Simulation summary

bare α-Al2O3(0001) slab, etch step *OH + *OH → *O + H2O(g) (H2O forming from OH and a neighbouring OH; once the site has reacted with 2 HBr), 1.37 nm² slab model
functional: rev-vdW-DF2//r2SCAN+rVV10
remark: not checked against measurements; may include halogens' moves to other cations; other bonds change too; the initial surface may have a lower form
reaction energy (to the separated products, at the best site found): 2.49 eV

Mo(110) at a terrace loading of 0.9 O/nm², etch step *MoO + *O → MoO2(g) (the Mo is an adatom, and takes O from the terrace), A = 1.12 nm² per surface cell
functional: rev-vdW-DF2//r2SCAN+rVV10
remark: not checked against measurements; its electronic state is in doubt; other bonds change too; the open-shell product is less sure
overall reaction energy to the desorbed products: 6.30 eV
desorption energy of the gaseous reaction product: 6.22 eV

hydroxylated tetragonal SrTiO3(001), SrO-ended, with 3.3 OH that bridge two Sr and 3.3 lattice OH per nm², etch step HF(g) → F (on 2 Sr) + H (on 1 OH) (HF splitting its H-F bond, starting over Sr and O), 1.21 nm² cell
functional: rev-vdW-DF2//r2SCAN+rVV10
remark: not checked against measurements; the surface is metastable, as it has a lower form
reaction energy relative to the separated reactants: -1.31 eV
E(lowest product found) − E(separated reactants) for the same dissociation (product bonding may differ from the equation): -1.74 eV

clean TiN(100) surface, reaction [C6H6N]* + Ru(PhEt)(Et-chd) → [C6H6N]Ru(PhEt)* + Et-chd (Ru(PhEt)(Et-chd) = (1-ethyl-1,4-cyclohexadiene)(ethylbenzene)ruthenium) at a full inhibitor layer of aniline (bound by aniline → C6H6N* + ½ H2; 4.5 per nm²), less one molecule per cell,, slab cell with a surface area of 1.78 nm²
functional: rev-vdW-DF2//r2SCAN+rVV10
remark: not checked against measurements
E(adsorbed products) − E(separated reactants): 0.86 eV
reaction energy from the separated reactants to the separated products: 1.38 eV

Si2N2O glass, reaction Si-N + HF → Si-F + H-N of one molecule with one Si-N bond, one site selected as typical, initial bond length 1.75 Å, attacked Si linked to 1 O and 3 N, leaving-group N to 3 Si at 87° and 134° to the bond being broken
functional: rev-vdW-DF2 on r2SCAN+rVV10 geometries
remark: the same calculation in r2SCAN+rVV10 missed its lab check on reaction energies; a learned potential made the glass; other bonds change too
overall reaction energy from the free gas molecule and guest-free glass to the product (negative if downhill): 0.76 eV

bare Cu(111), reaction MoCl5 → MoCl5* (between the inhibitors) at a full inhibitor layer of acetic acid (bound by AcOH → C2H3O2* + ½ H2; 6.7 per nm²), less one molecule per cell,, 1.48 nm² cell
functional: r2SCAN+rVV10
remark: not checked against measurements; the inhibitors move aside, over an unknown barrier
E(adsorbed products) − E(separated reactants): -2.54 eV

Cl/Ge(001)-(2×1), Cl-covered everywhere but the reaction site, reaction SiH2(g) → SiH2* (addition to dangling bonds; the Si atom bridges the two sites) at the two atoms of one dimer (bare Ge and bare Ge), lateral cell area of 2.56 nm²
functional: HSE06-D3(BJ)//r2SCAN+rVV10
remark: not checked against measurements; a structure isn't fully relaxed
reaction energy from separated reactants to product: -3.34 eV

Cl/Si(100)-(2×1) at one Cl per dimer atom, reaction Cl* + B2H6 → H* + B2H5Cl, slab cell with a surface area of 1.18 nm²
functional: r2SCAN+rVV10
remark: not checked against measurements
E(adsorbed products) − E(separated reactants): 0.03 eV
reaction energy from the separated reactants to the separated products: 0.27 eV
reaction energy for desorption of the gaseous product: 0.24 eV

the reaction AlH(CH3)* → Al(CH3)* + H* on Al/Co-terminated CoAl(110)
functional: RPBE//rev-vdW-DF2
remark: this method puts whole depositions too far uphill
reaction energy relative to isolated adsorbed species, without coadsorbate interactions: -0.11 eV

reaction H2* → 2 H* on Al-terminated γ-TiAl(110)
functional: optB88-vdW//rev-vdW-DF2
remark: not checked against measurements
reaction energy relative to isolated adsorbed species, without coadsorbate interactions: -1.04 eV

fluorinated monoclinic HfO2(-111), with 18.3 F per nm², ligand transfer F* + SOCl2 → Cl* + SOFCl, which hands Cl to a top Hf atom (originally bonded to 5 F and 3 O), 1.31 nm² cell
functional: r2SCAN+rVV10
remark: not checked against measurements; other bonds change too; the starting site has a lower form; the surface is metastable, as it has a lower form
reaction energy from the separated reactants to the separated products: 0.40 eV
energy of the adsorbed products relative to the separated reactants, before desorption: 0.18 eV
desorption energy of the gaseous reaction product: 0.21 eV

(0001) face of 4H-SiC with one hydrogen atom bonded to every surface silicon atom, etch step (*C)SiH3 + H(g) → *CH + SiH3(g) (H• breaking the last Si-C back bond, from the C side; once the site has reacted with 2 H2), 0.98 nm² slab model
functional: HSE06-D3(BJ)//r2SCAN+rVV10
remark: not checked against measurements; may include the relief of strain in an etched pit; on the hexagonally stacked one of this polytype's two terraces
reaction energy from separated reactants to separated products: -1.69 eV

the reaction SiBrI3* → SiI3* + Br* on Si-terminated Mo3Si(110)
functional: r2SCAN+rVV10//rev-vdW-DF2
remark: not checked against measurements
reaction energy relative to isolated adsorbed species, without coadsorbate interactions: -0.36 eV

clean Si0.75Ge0.25(001)-(2×1), coherently strained to the Si lattice constant (−1.0%), reaction P (adatom) + Si (top layer) → P (top layer) + Si (adatom) (an adatom's exchange into the top layer), lateral cell area of 2.36 nm²
functional: RPBE//r2SCAN+rVV10
remark: not checked against measurements; one random arrangement of the alloy
ΔE_rxn: 0.11 eV
E_rxn to the product, at the best site located: 0.15 eV

reaction Si2* → 2 Si* on Si-terminated tetragonal WSi2(112)
functional: r2SCAN+rVV10//rev-vdW-DF2
remark: not checked against measurements; the surface itself rearranges
reaction energy relative to isolated adsorbed species, without coadsorbate interactions: 0.25 eV

reaction Ta((CH3)3CN)(N(CH3)2)3* + H* → Ta((CH3)3CN)(N(CH3)2)2* + HN(CH3)2* on Al-terminated Al3Ta(110)
functional: rev-vdW-DF2
remark: this method puts whole depositions too far uphill
reaction energy relative to isolated adsorbed species, without coadsorbate interactions: -0.64 eV

pristine Ru(0001), reaction Ru(dmpd)2 → C14H21Ru* + H* (by C-H scission; Ru(dmpd)2 = bis(2,4-dimethylpentadienyl)ruthenium) at a full inhibitor layer of bis(dimethylamino)dimethylsilane (bound by SiMe2(NMe2)2 → SiC6H17N2* + ½ H2; 1.9 per nm²), slab cell with a surface area of 1.57 nm²
functional: optB88-vdW//r2SCAN+rVV10
remark: not checked against measurements; a product has no bond to the surface, and might desorb; the inhibitors move aside, over an unknown barrier
E(adsorbed products) − E(separated reactants): 0.70 eV

surface reaction SiCl2N(CH3)2(a) → N(CH3)2(a) + SiCl2(a) over Si-terminated PtSi(011) (axes b < a < c)
functional: rev-vdW-DF2
remark: not checked against measurements
reaction energy relative to isolated adsorbed species, without coadsorbate interactions: 0.09 eV

reaction SiH2F(a) → SiH2(a) + F(a) on δ-Ni2Si(100), Ni termination, b < a < c axis convention
functional: optB88-vdW//rev-vdW-DF2
remark: not checked against measurements
reaction energy relative to isolated adsorbed species, without coadsorbate interactions: 0.87 eV

non-crystalline SiCN hydrogenated to 39 at.% H (cell formula Si36N22C28H54), reaction Si-H + H2O → Si-OH + H2 of one molecule with one Si-H bond, minimum from a search over such bonds
functional: rev-vdW-DF2 on r2SCAN+rVV10 geometries
remark: the same calculation in r2SCAN+rVV10 missed its lab check on reaction energies; the glass is a bond-switching model
net reaction energy (zero at infinitely separated molecule and glass, byproduct evolved as free gas, exothermic negative): -1.19 eV

elementary step Ni(CH3N(CH3)CH2C(CH3)O)* ⟶ Ni* + CH3N(CH3)CH2C(CH3)O* on Al/Ni-terminated NiAl(110)
functional: r2SCAN+rVV10//rev-vdW-DF2
remark: this method puts whole depositions too far uphill
reaction energy relative to isolated adsorbed species, without coadsorbate interactions: 0.41 eV

*CCHCHCO → *CCHCHC + *O over Rh(111)
functional: rev-vdW-DF2
remark: not checked against measurements
reaction energy relative to isolated adsorbed species, without coadsorbate interactions: 0.00 eV

a-WO3 surface (4.1 OH nm⁻²) representing the native oxide of tungsten, reaction [C4H12NSi]H* + Ru(EtCp)2 → [C4H12NSi]Ru(EtCp)* + EtCpH (Ru(EtCp)2 = bis(ethylcyclopentadienyl)ruthenium) at a full inhibitor layer of bis(dimethylamino)dimethylsilane (bound by SiMe2(NMe2)2 + 2 H* → SiC4H13N* + C2H7N; 2.0 per nm²), less one molecule per cell,, slab cell with a surface area of 1.46 nm²
functional: optB88-vdW//r2SCAN+rVV10
remark: not checked against measurements; a structure isn't fully relaxed; one patch of a glass that a learned potential made
reaction energy from the separated reactants to the separated products: 1.88 eV

surface reaction hfac(ads) + H2O2(ads) → Hhfac(ads) + OOH(ads) on Ir(111), Hhfac: hexafluoroacetylacetone (enol), hfac: hexafluoroacetylacetonate
functional: r2SCAN+rVV10//rev-vdW-DF2
remark: not checked against measurements
reaction energy relative to isolated adsorbed species, without coadsorbate interactions: -0.03 eV